DFT results

crystal; space group; system; theory; work function [eV]; measured
Cd6Pd; Cmcm; (011) surface plane; DFT-r2SCAN; 4.0; -
BeMnTi2; Fm-3m; (111) surface plane, spin-restricted; DFT-r2SCAN; 3.6; -
Ta2Ru; I4/mmm; (001) surface; DFT-r2SCAN; 3.6; -
LaCu2In2; C2/m; (310) surface; DFT-PBEsol; 3.9; -
YGe3; Cmcm; (130) surface; DFT-r2SCAN; 4.0; -
C2V5; C2/m; (15-2) surface plane; DFT-r2SCAN; 3.5; -
LaPtSi2; Cmcm; (150) surface plane; DFT-r2SCAN; 3.8; -
PdPrSb; P63/mmc; (10-13) surface plane; DFT-r2SCAN; 3.0; -
Ba3IrN3; P63/m; (10-11) surface plane; r2SCAN+rVV10; 2.1; -
In3Se2Te2; R-3m; (0001) surface plane; r2SCAN+rVV10; 5.0; -
AuMg2Pd3; P4/mmm; (110) surface plane; DFT-r2SCAN; 4.4; -
Ge4LiLu4; Pnma; (021) surface plane; DFT-r2SCAN; 3.6; -
BiSc3Te2; R-3m; (01-12) surface plane; r2SCAN+rVV10; 3.9; -
DyTaN2; Pnma; (014) surface; DFT-r2SCAN; 3.5; -
Au2Hf; I4/mmm; (001) surface plane; DFT-r2SCAN; 5.3; -
dinickel silicide; I4/mmm; (101) surface plane, spin-restricted; DFT-r2SCAN; 4.5; Ni2Si (Pnma): work function 4.94 eV
Si3Ti3V2; P63/mcm; (0001) surface plane; DFT-r2SCAN; 3.7; -
Mo3Si3W2; Ibam; (010) surface plane; DFT-r2SCAN; 4.1; -
Co2GeTi; Fm-3m; (110) surface plane; DFT-r2SCAN; 4.4; -
C4Ta2Ti3; C2/m; (31-2) surface plane; DFT-r2SCAN; 3.9; -
EuGe2-type strontium digermanide; -; (01-11) surface plane; DFT-r2SCAN; 3.7; -
NbW4; C2/m; (40-1) surface plane; DFT-r2SCAN; 4.7; -
N6W5; P63/mcm; (10-13) surface plane; DFT-r2SCAN; 4.3; -
Ruddlesden-Popper FeO4Sr2; -; (001) surface plane; DFT-r2SCAN; 2.5; -